- low-density amorphous InGaZnO₄ (5.24 g/cm³), O atom (bonded to 1 In, 1 Ga and 1 Zn; 3.04 Å from the defect) at interstitial H (charge -1; as H on metal; nearest metals In at 1.8 Å, In at 2.9 Å, Zn at 3.3 Å, In at 3.4 Å and Zn at 3.5 Å): DFT (r2SCAN) (remark: such values missed their lab check; a learned potential made the glass; usually not the lowest form at this charge) ¹⁷O C_Q 4.88 MHz, quadrupolar asymmetry parameter η_Q 0.23
- SiMe3F adsorbed on hydroxylated α-Al2O3(0001), with 15.3 bridging OH per nm², 0.73 intact molecules per nm²: r2SCAN+rVV10 min. d(H···F), H-bond with surface O-H as the donor 2.07 angstrom, maximum adsorption-induced Si–F bond length change 0.019 angstrom
- one Rh atom on free-standing monolayer h-BN with a 21.8° tilt boundary of pentagons and heptagons, with N-N bonds: HSE06+rVV10 on r2SCAN+rVV10 geometries (remark: the same calculation in r2SCAN+rVV10 missed its lab check; the highest hop lies on one face, not in the crossing) saddle-point energy for permeation relative to the free atom 0.55 eV, energy relative to an adatom on the pristine sheet at the transition state for passing through 1.50 eV
- (3-aminopropyl)triethoxysilane adsorbed on amorphous HfO2 with 6.7 OH per nm², 0.42 intact molecules per nm²: rev-vdW-DF2//r2SCAN+rVV10 (remark: not checked against measurements; one small patch, and a learned potential made the glass) adsorbate binding energy E_b (more negative = stronger binding) -1.84 eV
- Rh [Fm3̄m], free-standing (110) slab, 0.4 nm thick,, 3-layer slab at 300 K, current in the [11̄0] direction: PBEsol on rescaled r2SCAN geometries (remark: not checked against measurements; functionals differ widely on its moments) ballistic-limit G/W (chemical potential shift Δμ = -0.2 eV) 9.81 G₀/nm, ballistic-limit G/W (chemical potential shift Δμ = -0.1 eV) 9.29 G₀/nm, ballistic-limit G/W (chemical potential shift Δμ = +0.1 eV) 11.0 G₀/nm, ballistic-limit G/W (chemical potential shift Δμ = +0.2 eV) 12.0 G₀/nm
- scission of chemisorbed SiHF₃ into adsorbed SiHF₂ and adsorbed F on CsCl-type RuSi(110) with Ru/Si termination: rev-vdW-DF2 (remark: this method missed its lab check; a pose with a barely broken bond is lower; the barrier may be too low, as DFT didn't follow the whole path; it probably has a faster way to split; DFT didn't follow the whole path) forward activation barrier from the adsorbed reactant 0.96 eV
- amorphous oxide of In and Zn in the atomic ratio 1:2, O atom (bonded to 2 In and 2 Zn; 3.45 Å from the defect) at interstitial H (charge -1; as H on metal; nearest metals Zn at 1.7 Å, Zn at 1.8 Å, In at 2.1 Å, Zn at 3.1 Å and Zn at 3.7 Å): HSE06 on r2SCAN geometries (remark: such values missed their lab check; a learned potential made the glass; usually not the lowest form at this charge) ¹⁷O C_Q -1.09 MHz
- wurtzite GaN doped with 16.7% Lu on the cation sites, (0001) film, +1% biaxial strain, one Ga₄₀Lu₈N₄₈ SQS, single-domain: DFT-PBEsol (remark: not checked against measurements) stiffness matrix element C11 275 GPa, stiffness matrix element C12 118 GPa, stiffness matrix element C13 106 GPa, stiffness matrix element C33 262 GPa, stiffness matrix element C44 79 GPa
- the gas-phase reaction ZnCp2 + H2O → ZnCp(OH) + CpH: CCSD(T)//PBE0-D3(BJ) (remark: not checked against measurements) heat of reaction at 298 K (ΔH, negative if exothermic) 15.9 kJ/mol
- amorphous multicomponent oxide with In, Ga and Zn cations in a mole ratio of 4:2:3, O atom (bonded to 1 In, 1 Ga and 1 Zn; 2.71 Å from the defect) at an O vacancy holding two H (charge 0; as two H on metals; the missing O was bonded to 3 In and 1 Zn; nearest metals Zn at 2.1 Å, In at 2.2 Å, In at 2.3 Å, In at 2.5 Å and Zn at 3.1 Å): LAK on r2SCAN geometries (remark: such values missed their lab check; a learned potential made the glass; the sign means little, as η is near 1) ¹⁷O C_Q -4.56 MHz
- amorphous In-Ga-Zn oxide (In:Ga:Zn = 1:1:2), O atom (bonded to 1 In and 3 Zn at 1.94 to 2.10 Å), defect-free, quenched sample 1: LAK on r2SCAN geometries (remark: such values missed their lab check; a learned potential made the glass) ¹⁷O C_Q 1.60 MHz
- Pb2ZrTiO6 [R3m], interstitial W, with the pure elements as reservoirs: rev-vdW-DF2 with HSE06 band edges (remark: a lower state may be missing; an unsure finite-size correction; not checked against measurements) formation energy with the Fermi level at midgap 1.98 eV, equilibrium charge state for a mid-gap Fermi level 6 e